Relaxed structures from a DFT study of SiH2I2 adsorbed on Ru/Si-terminated CsCl-type RuSi(110) precovered with 16.5 Ru per nm²

They can include metastable forms and reference structures, such as a clean host or a free molecule. Learned potentials proposed many of the starting structures, and made any amorphous part.

A slab (H2I2Ru48Si33), relaxed in rev-vdW-DF2 with the first 32 atoms held:
85
Lattice="10.1525 0 0 -3.3842 9.5719 0 0 0 27.5" pbc="T T F"
Ru 0.846 1.196 6
Si 3.384 1.196 6
Ru 5.922 1.196 6
Si 8.46 1.196 6
Si 0 3.59 6
Ru 2.538 3.59 6
Si 5.076 3.59 6
Ru 7.614 3.59 6
Ru -0.846 5.982 6
Si 1.692 5.982 6
Ru 4.23 5.982 6
Si 6.768 5.982 6
Si -1.692 8.375 6
Ru 0.846 8.375 6
Si 3.384 8.375 6
Ru 5.922 8.375 6
Si 0 0 8.072
Ru 2.538 0 8.072
Si 5.076 0 8.072
Ru 7.614 0 8.072
Ru -0.846 2.393 8.072
Si 1.692 2.393 8.072
Ru 4.23 2.393 8.072
Si 6.768 2.393 8.072
Si -1.692 4.786 8.072
Ru 0.846 4.786 8.072
Si 3.384 4.786 8.072
Ru 5.922 4.786 8.072
Ru -2.538 7.179 8.072
Si 0 7.179 8.072
Ru 2.538 7.179 8.072
Si 5.076 7.179 8.072
Ru 0.808 1.218 10.126
Ru 5.903 1.205 10.109
Ru 2.549 3.579 10.106
Ru 7.652 3.566 10.129
Ru -0.879 6.006 10.133
Si 1.676 5.968 10.139
Ru 4.203 6.007 10.12
Si 6.775 5.979 10.147
Ru 5.958 8.346 10.126
Ru 0.874 8.351 10.126
Si 3.386 8.388 10.124
Si 3.38 1.197 10.152
Si 8.455 1.205 10.163
Si -0.002 3.59 10.16
Si 5.08 3.588 10.151
Si -1.684 8.381 10.154
Ru 0.853 4.787 12.123
Ru 5.958 4.792 12.114
Ru -0.866 9.569 12.122
Ru 4.224 9.558 12.108
Si 5.057 0.028 12.201
Si 1.705 2.394 12.22
Ru 4.252 2.449 12.176
Si 6.774 2.392 12.245
Si 3.407 4.819 12.171
Si -0.008 7.181 12.239
Si 5.087 7.164 12.209
Si 6.747 9.554 12.18
Ru -0.84 2.392 12.304
Si -1.685 4.781 12.252
Ru -2.525 7.177 12.3
Ru 2.543 7.192 12.257
Ru 0.928 1.109 14.111
Ru 5.999 1.098 14.117
Ru 2.464 3.688 14.107
Ru -0.708 5.888 14.145
Ru 4.366 5.888 14.119
Ru 0.766 8.462 14.117
Ru 5.802 8.463 14.105
Ru 7.474 3.693 14.164
Ru 4.969 3.434 14.543
Ru 1.823 6.138 14.527
Ru 3.262 8.179 14.544
Ru 8.48 1.228 14.59
Ru 6.843 6.128 14.62
Ru -1.74 8.295 14.58
Ru 3.52 1.357 14.717
Ru -0.085 3.467 14.72
Si 1.767 2.36 16.007
H 3.913 0.892 16.208
I 8.416 2.811 16.687
I -2.445 7.166 16.848
H 1.683 2.352 17.505

A slab (H2I2Ru48Si33), relaxed in rev-vdW-DF2 with the first 32 atoms held:
85
Lattice="10.1525 0 0 -3.3842 9.5719 0 0 0 27.5" pbc="T T F"
Ru 0.846 1.196 6
Si 3.384 1.196 6
Ru 5.922 1.196 6
Si 8.46 1.196 6
Si 0 3.59 6
Ru 2.538 3.59 6
Si 5.076 3.59 6
Ru 7.614 3.59 6
Ru -0.846 5.982 6
Si 1.692 5.982 6
Ru 4.23 5.982 6
Si 6.768 5.982 6
Si -1.692 8.375 6
Ru 0.846 8.375 6
Si 3.384 8.375 6
Ru 5.922 8.375 6
Si 0 0 8.072
Ru 2.538 0 8.072
Si 5.076 0 8.072
Ru 7.614 0 8.072
Ru -0.846 2.393 8.072
Si 1.692 2.393 8.072
Ru 4.23 2.393 8.072
Si 6.768 2.393 8.072
Si -1.692 4.786 8.072
Ru 0.846 4.786 8.072
Si 3.384 4.786 8.072
Ru 5.922 4.786 8.072
Ru -2.538 7.179 8.072
Si 0 7.179 8.072
Ru 2.538 7.179 8.072
Si 5.076 7.179 8.072
Ru 0.82 1.213 10.113
Si 3.385 1.183 10.142
Ru 5.894 1.211 10.108
Si 0.007 3.592 10.149
Ru 2.555 3.576 10.136
Si 5.083 3.592 10.137
Ru 7.64 3.567 10.119
Ru -0.862 5.992 10.123
Si 1.683 5.987 10.15
Ru 4.203 6.007 10.131
Ru 0.877 8.355 10.11
Ru 5.939 8.363 10.104
Si 8.458 1.178 10.151
Si 6.769 5.994 10.158
Si -1.696 8.379 10.169
Si 3.385 8.392 10.157
Ru 2.563 0.016 12.085
Ru 5.912 4.755 12.123
Ru 4.24 9.569 12.108
Ru -0.799 2.398 12.224
Si 1.719 2.362 12.233
Ru 4.282 2.392 12.241
Si 6.791 2.359 12.198
Ru 0.84 4.803 12.169
Si 3.387 4.786 12.196
Si 8.439 4.794 12.199
Si -0.035 7.213 12.246
Ru 2.492 7.192 12.247
Si 5.081 7.184 12.223
Ru 7.594 7.195 12.206
Si -3.365 9.566 12.244
Si 1.69 9.566 12.261
Ru 0.985 1.078 14.146
Ru 2.473 3.644 14.118
Ru 7.584 3.571 14.082
Ru -0.823 5.932 14.111
Ru 4.265 5.949 14.095
Ru 6.036 1.136 14.153
Ru 0.723 8.446 14.175
Ru 5.756 8.454 14.162
Ru -0.019 3.5 14.478
Ru 5.039 3.538 14.472
Ru 1.717 6.039 14.495
Ru 6.757 5.91 14.608
Ru 3.583 1.497 14.686
Ru 8.712 1.452 14.705
Ru 3.162 8.083 14.739
Ru -1.851 8.145 14.794
H 7.11 5.097 15.971
Si 6.573 7.507 16.224
I 7.169 0.369 16.585
I -0.361 9.369 16.623
H 6.281 7.593 17.693

A slab (H2I2Ru48Si33), relaxed in rev-vdW-DF2 with the first 32 atoms held:
85
Lattice="10.1525 0 0 -3.3842 9.5719 0 0 0 27.5" pbc="T T F"
Ru 0.846 1.196 6
Si 3.384 1.196 6
Ru 5.922 1.196 6
Si 8.46 1.196 6
Si 0 3.59 6
Ru 2.538 3.59 6
Si 5.076 3.59 6
Ru 7.614 3.59 6
Ru -0.846 5.982 6
Si 1.692 5.982 6
Ru 4.23 5.982 6
Si 6.768 5.982 6
Si -1.692 8.375 6
Ru 0.846 8.375 6
Si 3.384 8.375 6
Ru 5.922 8.375 6
Si 0 0 8.072
Ru 2.538 0 8.072
Si 5.076 0 8.072
Ru 7.614 0 8.072
Ru -0.846 2.393 8.072
Si 1.692 2.393 8.072
Ru 4.23 2.393 8.072
Si 6.768 2.393 8.072
Si -1.692 4.786 8.072
Ru 0.846 4.786 8.072
Si 3.384 4.786 8.072
Ru 5.922 4.786 8.072
Ru -2.538 7.179 8.072
Si 0 7.179 8.072
Ru 2.538 7.179 8.072
Si 5.076 7.179 8.072
Ru 0.863 1.178 10.109
Si 3.38 1.197 10.135
Ru 5.955 1.174 10.125
Si 8.476 1.205 10.135
Ru 2.506 3.614 10.123
Si 5.079 3.595 10.139
Ru 7.597 3.607 10.112
Ru -0.823 5.968 10.126
Ru 4.255 5.972 10.113
Ru 0.821 8.389 10.115
Si 3.381 8.36 10.134
Ru 5.901 8.39 10.128
Si -0.008 3.591 10.156
Si 1.688 5.991 10.156
Si 6.78 5.992 10.164
Si -1.701 8.363 10.159
Ru -0.843 2.387 12.109
Ru 4.225 2.399 12.127
Ru -2.53 7.18 12.144
Ru 2.545 7.185 12.113
Ru 2.558 0.047 12.19
Si 1.668 2.399 12.209
Si 6.784 2.4 12.196
Ru 5.899 4.746 12.196
Si 3.374 4.805 12.205
Si 5.1 7.17 12.246
Si 1.686 9.558 12.197
Si -1.693 4.797 12.26
Ru 0.823 4.805 12.272
Si -0.012 7.177 12.262
Si -3.371 9.558 12.256
Ru 4.259 9.552 12.258
Ru 5.86 1.234 14.086
Ru 0.714 1.3 14.131
Ru 2.626 3.537 14.092
Ru 7.748 3.476 14.124
Ru 4.115 6.058 14.121
Ru 0.974 8.299 14.13
Ru -0.98 6.077 14.2
Ru 6.047 8.274 14.199
Ru 3.363 1.139 14.475
Ru 5.113 3.619 14.491
Ru 3.523 8.53 14.54
Ru 8.344 0.997 14.555
Ru 0.071 3.693 14.608
Ru 1.63 5.898 14.602
Ru -1.469 8.665 14.635
Ru 6.564 5.665 14.652
H 2.064 0.535 15.665
H 5.92 4.588 15.855
Si 7.578 7.202 16.027
I 0.873 4.782 16.832
I 7.505 7.299 18.485

A slab (H2I2Ru48Si33), relaxed in rev-vdW-DF2 with the first 32 atoms held:
85
Lattice="10.1525 0 0 -3.3842 9.5719 0 0 0 27.5" pbc="T T F"
Ru 0.846 1.196 6
Si 3.384 1.196 6
Ru 5.922 1.196 6
Si 8.46 1.196 6
Si 0 3.59 6
Ru 2.538 3.59 6
Si 5.076 3.59 6
Ru 7.614 3.59 6
Ru -0.846 5.982 6
Si 1.692 5.982 6
Ru 4.23 5.982 6
Si 6.768 5.982 6
Si -1.692 8.375 6
Ru 0.846 8.375 6
Si 3.384 8.375 6
Ru 5.922 8.375 6
Si 0 0 8.072
Ru 2.538 0 8.072
Si 5.076 0 8.072
Ru 7.614 0 8.072
Ru -0.846 2.393 8.072
Si 1.692 2.393 8.072
Ru 4.23 2.393 8.072
Si 6.768 2.393 8.072
Si -1.692 4.786 8.072
Ru 0.846 4.786 8.072
Si 3.384 4.786 8.072
Ru 5.922 4.786 8.072
Ru -2.538 7.179 8.072
Si 0 7.179 8.072
Ru 2.538 7.179 8.072
Si 5.076 7.179 8.072
Ru 0.807 1.222 10.122
Ru 5.891 1.218 10.12
Si 8.454 1.191 10.138
Si 0.006 3.595 10.139
Ru 2.569 3.567 10.121
Ru 7.653 3.564 10.124
Ru -0.885 6.01 10.129
Si 1.689 5.975 10.139
Ru 4.193 6.011 10.122
Si 6.759 5.971 10.133
Ru 0.883 8.348 10.124
Ru 5.963 8.347 10.127
Si -1.684 8.388 10.133
Si 3.387 8.383 10.138
Si 3.386 1.198 10.153
Si 5.075 3.588 10.153
Ru 7.611 0.002 12.093
Ru 0.851 4.782 12.1
Ru 5.928 4.795 12.091
Ru -0.852 9.564 12.091
Si 5.074 0.018 12.243
Si 1.708 2.39 12.237
Si 6.751 2.389 12.243
Si -1.691 4.783 12.221
Si 3.392 4.772 12.238
Si 0.003 7.179 12.222
Si 5.077 7.181 12.227
Si 6.766 9.571 12.228
Ru -0.845 2.392 12.264
Ru 4.234 2.39 12.262
Ru 2.54 7.178 12.264
Ru 7.612 7.18 12.28
Ru 0.965 1.099 14.129
Ru 2.432 3.664 14.144
Ru 7.489 3.692 14.126
Ru -0.71 5.885 14.132
Ru 4.361 5.905 14.129
Ru 0.707 8.461 14.126
Ru 5.772 8.481 14.143
Ru 6.056 1.102 14.163
Ru -0.116 3.424 14.545
Ru 1.808 6.146 14.544
Ru 8.585 1.378 14.557
Ru 6.891 6.16 14.553
Ru -1.818 8.201 14.553
Ru 3.252 8.196 14.558
Ru 3.484 1.331 14.67
Ru 4.985 3.453 14.667
I 2.982 0.823 17.243
I 5.295 4.084 17.243
H 6.248 0.956 17.607
Si 5.124 1.754 18.161
H 5.071 1.792 19.653

A slab (H2I2Ru48Si33), relaxed in rev-vdW-DF2 with the first 32 atoms held:
85
Lattice="10.1525 0 0 -3.3842 9.5719 0 0 0 27.5" pbc="T T F"
Ru 0.846 1.196 6
Si 3.384 1.196 6
Ru 5.922 1.196 6
Si 8.46 1.196 6
Si 0 3.59 6
Ru 2.538 3.59 6
Si 5.076 3.59 6
Ru 7.614 3.59 6
Ru -0.846 5.982 6
Si 1.692 5.982 6
Ru 4.23 5.982 6
Si 6.768 5.982 6
Si -1.692 8.375 6
Ru 0.846 8.375 6
Si 3.384 8.375 6
Ru 5.922 8.375 6
Si 0 0 8.072
Ru 2.538 0 8.072
Si 5.076 0 8.072
Ru 7.614 0 8.072
Ru -0.846 2.393 8.072
Si 1.692 2.393 8.072
Ru 4.23 2.393 8.072
Si 6.768 2.393 8.072
Si -1.692 4.786 8.072
Ru 0.846 4.786 8.072
Si 3.384 4.786 8.072
Ru 5.922 4.786 8.072
Ru -2.538 7.179 8.072
Si 0 7.179 8.072
Ru 2.538 7.179 8.072
Si 5.076 7.179 8.072
Ru 0.862 1.194 10.1
Si 3.381 1.209 10.146
Ru 5.948 1.185 10.116
Si 8.47 1.216 10.145
Ru 2.512 3.612 10.118
Si 5.072 3.568 10.139
Ru 7.579 3.613 10.119
Ru -0.831 5.964 10.126
Ru 4.267 5.962 10.13
Si 6.784 5.986 10.133
Ru 0.833 8.386 10.111
Si 3.375 8.369 10.124
Ru 5.909 8.388 10.123
Si -0.009 3.588 10.176
Si 1.669 5.975 10.168
Si -1.7 8.375 10.159
Ru 4.227 2.408 12.126
Ru 9.298 2.373 12.107
Ru 2.553 7.194 12.138
Si 5.044 0.013 12.192
Si 1.68 2.399 12.239
Si 6.794 2.383 12.246
Si 3.394 4.801 12.158
Ru -2.526 7.143 12.155
Si -0.007 7.158 12.245
Si 5.102 7.18 12.203
Ru 4.206 9.539 12.213
Ru -0.9 9.55 12.165
Si 6.733 9.57 12.232
Si -1.639 4.782 12.293
Ru 0.859 4.804 12.259
Ru 5.976 4.753 12.265
Ru 5.836 1.238 14.106
Ru 2.639 3.582 14.115
Ru 4.154 6.015 14.083
Ru 6.034 8.271 14.148
Ru 0.918 8.354 14.09
Ru 0.724 1.315 14.158
Ru 7.763 3.503 14.182
Ru -0.952 6.072 14.215
Ru 5.184 3.716 14.515
Ru 6.628 5.794 14.537
Ru 3.46 8.444 14.46
Ru -1.612 8.539 14.461
Ru 3.286 1.047 14.644
Ru 1.719 5.998 14.572
Ru 8.271 0.874 14.657
Ru 0.188 3.808 14.982
H 4.078 0.859 16.042
Si 1.919 2.359 16.063
I 8.523 2.538 16.655
I 0.363 5.816 16.782
H 1.996 2.362 17.565
